With DFT-PBEsol, we obtain for monoclinic TiTaAl6 in C2/m, #12 an atomic volume of 16 Å³ per atom. With DFT-PBEsol, we obtain for a (0 0 1)-oriented surface of tetragonal LuNi4As2 in P42/mnm, #136 (slab thickness = 7.4 Å) a γ_surf of 1.8 J/m^2.